First-principles data

[PBEsol] Fe2Sn (P-3m1, no. 164): density of states within about 0.2 eV of the Fermi level = 0.729 states/eV per atom, mean Fermi velocity = 4.157 10⁵ m/s, spin polarisation near the Fermi level = -43.75 %, shear modulus (Hill average) = 34.22 GPa, Young's modulus (Hill average) = 94.97 GPa, elastic constant C11 = 244.1 GPa
[HSEsol] TiFeGa (I4mm, no. 107), lattice fixed to that of VFeGa: density of states within about 0.2 eV of the Fermi level = 0.478 states/eV per atom, mean Fermi velocity = 3.817 10⁵ m/s, shear modulus (Hill average) = 102.8 GPa, Young's modulus (Hill average) = 273.0 GPa, elastic constant C11 = 439.7 GPa, elastic constant C12 = 161.8 GPa
[revTPSS] ordered Ta0.2Nb0.8Ru (P2/m, no. 10), uniaxial [001] strain of +0.8%: density of states within about 0.2 eV of the Fermi level = 0.669 states/eV per atom
[PBEsol] Cr4Fe (I4/m): density of states within about 0.2 eV of the Fermi level = 1.153 states/eV per atom, spin polarisation near the Fermi level = 26.64 %, largest spin moment on one atom = 1.377 μB
[vdW-DF-cx] Ta3Ti2W3 (Immm): density of states within about 0.2 eV of the Fermi level = 1.085 states/eV per atom
[TM] BaPt3B (P4mm, no. 99): density of states within about 0.2 eV of the Fermi level = 0.452 states/eV per atom
[HSE06] LaCoAlGa (Cmc2_1, no. 36), lattice fixed to that of YCoAlGa: density of states within about 0.2 eV of the Fermi level = 0.398 states/eV per atom
[r2SCAN] Y5N (R-3m): density of states within about 0.2 eV of the Fermi level = 1.004 states/eV per atom
[rVV10] NbWMoS6 (P3m1, no. 156), uniaxial [11-20] strain of -3%: density of states within about 0.2 eV of the Fermi level = 0.307 states/eV per atom, energy relative to the unstrained cell = 10.32 meV/atom, uniaxial stress, positive in tension = -6.008 GPa
[HSE06] Co2Cu4Al (R3m): density of states within about 0.2 eV of the Fermi level = 0.288 states/eV per atom, spin polarisation near the Fermi level = -23.51 %, largest spin moment on one atom = 2.065 μB
[r2SCAN] δ′-NbN (P6_3/mmc, no. 194), +3% [11-20] uniaxial strain, lateral dimensions fixed: density of states within about 0.2 eV of the Fermi level = 0.191 states/eV per atom, mean Fermi velocity = 4.549 10⁵ m/s, energy relative to the unstrained cell = 17.13 meV/atom, uniaxial stress, positive in tension = 16.75 GPa
[r2SCAN] MgCu4P2 (R-3m), +2% uniaxial strain along [11-20], other dimensions held: density of states within about 0.2 eV of the Fermi level = 0.126 states/eV per atom, energy relative to the unstrained cell = 2.702 meV/atom, uniaxial stress, positive in tension = 3.356 GPa
[rMS-RPBEl] ScTiCu4Ga2 (P4/mmm, no. 123): density of states within about 0.2 eV of the Fermi level = 0.519 states/eV per atom, spin polarisation near the Fermi level = 28.66 %, largest spin moment on one atom = 0.637 μB
[HSE06] Nb3VCrN5 (R3m, no. 160): density of states within about 0.2 eV of the Fermi level = 0.190 states/eV per atom, spin polarisation near the Fermi level = -38.97 %, largest spin moment on one atom = 2.591 μB
[PBEsol] Hf3InP (Cmcm, no. 63): density of states within about 0.2 eV of the Fermi level = 0.681 states/eV per atom
[WC] Sr2MnTaO6 (Fm-3m): density of states within about 0.2 eV of the Fermi level = 0.196 states/eV per atom, spin polarisation near the Fermi level = 77.97 %, largest spin moment on one atom = 3.217 μB
[r2SCAN] Zn2SSe (I41/amd): density of states within about 0.2 eV of the Fermi level = 0.204 states/eV per atom
[PBEsol] InGeBi (Cm, no. 8): density of states within about 0.2 eV of the Fermi level = 0.460 states/eV per atom
[mBEEF] BaRuN3 (Pmc2_1, no. 26): density of states within about 0.2 eV of the Fermi level = 0.211 states/eV per atom
[vdW-DF2] Hf5Pd (Cmmm, no. 65), uniaxial [100] strain of +0.5%: density of states within about 0.2 eV of the Fermi level = 1.395 states/eV per atom, energy relative to the unstrained cell = 0.231 meV/atom, uniaxial stress, positive in tension = 0.546 GPa
[PBEsol+SOC] HfTiNbSn (P4mm, no. 99), +0.8% (001) biaxial strain: density of states within about 0.2 eV of the Fermi level = 0.723 states/eV per atom, mean Fermi velocity = 3.518 10⁵ m/s, energy relative to the unstrained cell = 1.474 meV/atom, mean in-plane stress, positive in tension = 1.560 GPa
[HSE06] TiTaNiGa5 (P4/mmm, no. 123): density of states within about 0.2 eV of the Fermi level = 0.373 states/eV per atom, spin polarisation near the Fermi level = -22.50 %, largest spin moment on one atom = 1.050 μB
[WC] CaCu4As2 (R-3m), +3.6% shear strain between [11-20] and [1-100]: density of states within about 0.2 eV of the Fermi level = 0.220 states/eV per atom
[PBEsol+SOC] CrTi2NbN4 (C2/m, no. 12): density of states within about 0.2 eV of the Fermi level = 0.515 states/eV per atom, largest spin moment on one atom = 1.168 μB, largest orbital moment on one atom, in size = 0.006 μB
[LDA] BaZnCd6 (P4/mmm), +2% biaxial strain in the (110) plane, other dimensions held: density of states within about 0.2 eV of the Fermi level = 0.452 states/eV per atom, energy relative to the unstrained cell = 7.533 meV/atom, mean in-plane stress, positive in tension = 2.400 GPa
[PBEsol] Ta3Rh5 (Cmmm, no. 65), +1.2% (010) biaxial strain: density of states within about 0.2 eV of the Fermi level = 0.866 states/eV per atom, energy relative to the unstrained cell = 4.926 meV/atom, mean in-plane stress, positive in tension = 4.283 GPa
[v2-sregTM] ZrIr2Au (P4/mmm, no. 123), uniaxial [001] strain of -1%: density of states within about 0.2 eV of the Fermi level = 0.743 states/eV per atom, mean Fermi velocity = 3.414 10⁵ m/s
[optB88-vdW] AgPd2Zn (P4/mmm, no. 123), relaxed from Cmmm: density of states within about 0.2 eV of the Fermi level = 0.210 states/eV per atom, mean Fermi velocity = 7.157 10⁵ m/s, energy relative to the Fm-3m structure = 9.54 meV/atom
[vdW-DF3-opt2] TiW2Cu (P4mm): density of states within about 0.2 eV of the Fermi level = 0.921 states/eV per atom, mean Fermi velocity = 2.464 10⁵ m/s
[r2SCAN+SOC] YLuAu6 (Pmm2, no. 25), +1.5% [001] uniaxial strain, lateral dimensions fixed: density of states within about 0.2 eV of the Fermi level = 0.327 states/eV per atom, energy relative to the unstrained cell = 2.623 meV/atom, uniaxial stress, positive in tension = 2.815 GPa
[HSE06] Y3PbC (Pm-3m, no. 221), -1.6% (110) biaxial strain: density of states within about 0.2 eV of the Fermi level = 0.367 states/eV per atom
[N12] URhGa (P-62m): density of states within about 0.2 eV of the Fermi level = 1.630 states/eV per atom, spin polarisation near the Fermi level = 52.83 %, largest spin moment on one atom = 1.873 μB